Calculated properties

[DFT-HSE06] Zn3In2Ge3N8 (Cmm2): density of states within about 0.4 eV of the Fermi level = 0.030 states/eV per atom
[DFT-PBEsol] HfO2 (Pca21), calcium-on-hafnium substitution, 1 in every 8 substituted: substitution energy = 6.24 eV
[DFT-r2SCAN] WCuAl (P3112), (11-20) face, 8.8 Å slab: work function = 4.43 eV
[GLLB-SC] Si2Te2I (P-1): hole mass (harmonic mean over directions) = 0.593 m_e
[DFT-r2SCAN] Co7Al11Ge (P-1), dopants on mutually distant sites: density of states within about 0.4 eV of the Fermi level = 0.446 states/eV per atom, interaction energy of the pair (negative for attraction) = 0.049 eV
[r²SCAN+rVV10] Cd3O2S (Cc): hole mass (harmonic mean over directions) = 0.211 m_e
[DFT-PBEsol] MgCe (Pm-3m), (110) face, 8.0 Å slab (remark: doubtful): magnetic moment = 0.56 μB/atom
[PET-OMat-S (machine-learned potential)] RhPt2Zn (I4/mmm): elastic constant C44 = 83.85 GPa, Poisson's ratio (Hill average) = 0.358, longitudinal speed of sound in a polycrystal = 4.251 km/s, transverse speed of sound in a polycrystal = 1.996 km/s, elastic Debye temperature = 272.4 K
[HISS] Pt2Pd3 (I4/mmm): density of states within about 0.4 eV of the Fermi level = 1.129 states/eV per atom
[DFT-PBEsol] HfAuAl (P63/mmc), neutral aluminum monovacancy, 36-atom host supercell: density of states within about 0.4 eV of the Fermi level = 0.564 states/eV per atom
[DFT-r2SCAN] Tl2Cu2SnSe4 (Fmm2), (110) face, 4.0 Å slab: electron affinity = 4.19 eV
[LC-ωPBE] rhombohedral BaTiO3 (R3m): theoretical widest gap near the Fermi level = 9.711 eV, theoretical gap between filled and empty levels = 9.711 eV [experiment: BaTiO3 (tetragonal perovskite): band gap 3.2 eV (approximate value)]